First-principles data

LaY₃Zn₃Ga (space group R3m)
functional: DFT-PBEsol
cell volume per atom: 22.7 Å3/atom

La₃YZn₃Ga (space group R3m)
functional: PET-OMat-S (machine-learned potential)
cell volume per atom: 25.8 Å3/atom